Computed values

[PBEsol] JBW-type SiO2, neutral missing O atom (v_O) (site 1 of 4), supercell of 36 atoms, under silicon-rich conditions: formation enthalpy = 1.58 eV
[HSE06] La-Pd-Ni compound La4PdNi (space group No. 124), neutral missing La atom (v_La), 24-atom cell, chemical potentials of the pure elements (remark: doubtful: it includes the strain energy of another functional's geometry): formation enthalpy = 0.83 eV
[PBEsol] Mg-Pd-Au compound Mg2Pd5Au5 (space group No. 12), neutral missing Pd atom (v_Pd) (next to 8 Au, 2 Mg and 2 Pd), 36-atom cell, chemical potentials of the pure elements: formation enthalpy = 1.28 eV
[SevenNet-0 (machine-learned potential)] lanthanum copper oxide (La4Cu2O) (space group No. 139), neutral missing O atom (v_O), 35-atom cell, chemical potentials of the pure elements (remark: doubtful: it relaxed to a cell whose proportions differ from the given one's by over 8%): formation enthalpy = 6.12 eV
[HSE06+D3(BJ)] hafnium zirconium titanium telluride (HfZrTiTe6) (space group No. 156), neutral missing Hf atom (v_Hf), 36-atom cell, chemical potentials of the pure elements (remark: doubtful: it includes the strain energy of another functional's geometry): formation enthalpy = 5.70 eV
[HSE06] PbCdSeTe (space group No. 1), neutral Pb on the Se site (Pb_Se) (next to 1 Cd and 2 Pb), 36-atom cell, chemical potentials of the pure elements (remark: doubtful: it includes the strain energy of another functional's geometry): formation enthalpy = 2.13 eV
[PBEsol] Y4Ru3Rh (space group P4/mmm), neutral Ru vacancy (site 1 of 3), 32-atom cell, from the pure elements: formation enthalpy = 0.56 eV
[rev-vdW-DF2] Hf5Al11 (space group P4mm), neutral Al vacancy (site 4 of 7), 32-atom cell, Hf-rich (remark: doubtful: it includes the strain energy of another functional's geometry): formation enthalpy = 1.13 eV
[r2SCAN+D3(BJ)-ATM+SOC] tantalum tungsten nitride (TaW3N4) (space group No. 25), neutral missing N atom (v_N) (site 3 of 4), 32-atom cell, chemical potentials of the pure elements (remark: doubtful: it includes the strain energy of another functional's geometry): formation enthalpy = 1.48 eV
[HSE06] Pb3SnS3Se (space group No. 160), neutral S on the Se site (S_Se), 32-atom cell, chemical potentials of the pure elements (remark: doubtful: it includes the strain energy of another functional's geometry): formation enthalpy = 0.00 eV
[PET-OMat-S (machine-learned potential)] Ti-Ir compound TiIr5 (space group No. 65), neutral missing Ir atom (v_Ir) (site 3 of 3), supercell of 36 atoms, under iridium-rich conditions: formation enthalpy = 2.34 eV
[LDA] yttrium bismuth selenide (Y6BiSe5) (space group No. 12), neutral missing Se atom (v_Se) (site 1 of 3), 36-atom cell, chemical potentials of the pure elements (remark: doubtful: it includes the strain energy of another functional's geometry): formation enthalpy = 4.46 eV
[HSE06+D3(BJ)] LuSBr (space group No. 59), neutral H interstitial (H_i), 24-atom cell, chemical potentials of the pure elements (remark: doubtful: it includes the strain energy of another functional's geometry): formation enthalpy = 2.23 eV
[HSE06] scandium indium aluminum nitride (Sc4InAlN6) (space group No. 10), neutral missing Sc atom (v_Sc) (site 1 of 2), 24-atom cell, chemical potentials of the pure elements (remark: doubtful: it includes the strain energy of another functional's geometry): formation enthalpy = 10.89 eV
[r2SCAN+D3(BJ)] MgSn2ZnO4 (space group Pm), neutral Zn vacancy, 32-atom cell, from the pure elements: formation enthalpy = 2.21 eV
[TPSS] Ti-Al compound Ti2Al5 (space group No. 139), neutral Al self-interstitial (Al_i), supercell of 35 atoms, under titanium-rich conditions (remark: doubtful: it includes the strain energy of another functional's geometry): formation enthalpy = 3.26 eV
[HSE06] Ag-Cu compound Ag4Cu3 (space group No. 107), neutral missing Cu atom (v_Cu) (site 2 of 3), supercell of 35 atoms, under silver-rich conditions (remark: doubtful: it includes the strain energy of another functional's geometry): formation enthalpy = 0.62 eV
[HSE06] manganese indium tin oxide (MnIn2SnO6) (space group No. 148), neutral Cu interstitial (Cu_i), 30-atom cell, chemical potentials of the pure elements (remark: not the ground state; doubtful: it includes the strain energy of another functional's geometry): formation enthalpy = 2.55 eV
[HSE06] Pb4SSe3 (space group Imm2), neutral S vacancy, 32-atom cell, from the pure elements (remark: doubtful: it includes the strain energy of another functional's geometry): formation enthalpy = 2.34 eV
[HSE06] K2PbSSe (space group No. 2), neutral S on the Se site (S_Se), 30-atom cell, chemical potentials of the pure elements: formation enthalpy = 0.12 eV
[LDA] cesium sodium mercury sulfide (CsNaHgS2) (space group No. 12), neutral Na self-interstitial (Na_i), 30-atom cell, chemical potentials of the pure elements (remark: doubtful: it includes the strain energy of another functional's geometry): formation enthalpy = 0.32 eV
[HSE06] KTiPSe5 (space group P-1), neutral P-on-Se antisite (site 4 of 4), 32-atom cell, from the pure elements: formation enthalpy = 1.79 eV
[PBEsol] Mg-Zr-Rh compound MgZr2Rh (space group No. 99), neutral missing Mg atom (v_Mg), 32-atom cell, chemical potentials of the pure elements: formation enthalpy = 2.38 eV
[WC] Mg-Sc-Sn compound MgSc2Sn2 (space group No. 127), neutral Sc on the Sn site (Sc_Sn), 30-atom cell, chemical potentials of the pure elements (remark: doubtful: it includes the strain energy of another functional's geometry): formation enthalpy = 2.29 eV